crystal	space group	system	method	remark	result
trigonal C4 Ge1 Si4 Sn1	P3m1	under biaxial strain of +1.5% in the (0001) plane, other dimensions fixed	rev-vdW-DF2	doubtful	N(E) within ~0.2 eV of EF 0.199 states/eV per atom
orthorhombic dicobalt carbide (Co2C)	Pnnm	under +1.5% shear between [001] and [010]	DFT-r2SCAN	-	N(E) within ~0.2 eV of EF 0.893 states/eV per atom; energy relative to the unstrained structure 0.678 meV atom⁻¹; shear stress component 1.625 GPa
hexagonal Br1 La5 Pb3	P63/mcm	same cell size and shape as La5Pb3Cl	DFT (LDA)	-	computed energy band gap 0.0 eV
monoclinic Hf1 Mo2 N4 W1	P2/m	-	DFT-PBE	-	V/N 11 Å³/atom
SnGe3	P3m1	-	DFT-PBEsol	-	unit-cell parameter a 4.162 Å; cell length c 13.70 Å; density ρ 5.440 g/cm^3; mean NN distance 2.521 Å
trigonal Co8 Mo2 Nb1 Ti1	P3m1	-	SevenNet-l3i5 (machine-learned potential)	-	lowest zone-center optical phonon frequency (negative if imaginary) 51.03 1/cm
orthorhombic Si2 Ti1 V1	Cmmm	same cell size and shape as HfTiSi2	LAK	-	N(E) within ~0.2 eV of EF 0.708 states/eV per atom
molybdenum (Mo)	-	-	WC	-	N(E) within ~0.2 eV of EF 0.624 states/eV per atom; mean Fermi velocity ⟨vF⟩ 8.035 10⁵ m/s
Ba2AlTaO6	P4/mmm	-	DFT-PBE	-	V/N 13 Å³/atom
MgSb2VO6	R3	-	PBE+U	-	largest on-site spin moment 1.020 Bohr magnetons
Ru2PtNi	P4/mmm	-	SevenNet-l3i5 (machine-learned potential)	-	Hill-averaged shear modulus GH 69.02 GPa; Young's modulus (Voigt–Reuss–Hill average) 188.2 GPa; elastic constant C11 288.0 GPa; elastic constant C12 222.2 GPa; elastic constant C13 180.5 GPa; elastic constant C33 329.2 GPa
tetragonal Ge1 Mg1 O2	P4/nmm	-	r2SCAN+rVV10	-	enthalpy of formation -1.8 eV/atom
Ag3Fe2VO6	C2/m	-	DFT-r2SCAN	-	largest on-site spin moment 4.090 Bohr magnetons
beta-zirconium nitride iodide	-	ε_biax = -1.5% in the (0001) plane	DFT-HSE06	-	computed direct band gap 2.638 eV
trigonal Al1 Ga1 In4 P6	P3m1	-	DFT-PBEsol	without LO-TO splitting	highest optical phonon frequency at Γ 432 1/cm
W2SSe3	P3m1	-	GFN1-xTB (tight binding)	-	V/N 18 Å³/atom